Calculated properties

Calculations on a t-Hf0.5Zr0.5O2 (101) slab in vacuum (P42/nmc, 6 cation layers) (indexed on a 3.6 × 3.6 × 5.2 Å cell, Hf and Zr in alternate planes, bare, doped with 2 Gd for Hf and 1 O vacancy per 45 Å² cell, dopants in the middle layers) with PBEsol on r²SCAN+rVV10 geometries (remark: not checked against measurements; the doped film is only metastable) yield an E_sol (from bixbyite Gd2O3, releasing m-HfO2) of -0.265 eV per Gd and a magnitude of the doping-induced change in the vacuum-level step of 0.43 eV.
Calculations on a substrate-free ZrO2 film with a thickness of 6 cation layers, cut parallel to the (100) plane of the polar Pca21 crystal (polar axis c, 1×2 cell, bare, doped with 2 Gd for Zr and 1 O vacancy per 51 Å² cell, dopants in the middle layers) with one-shot HSE06 on r²SCAN+rVV10 orbitals and geometries (remark: not checked against measurements; the doped film is only metastable) yield an E_sol (from bixbyite Gd2O3, releasing m-ZrO2) of 0.629 eV per Gd.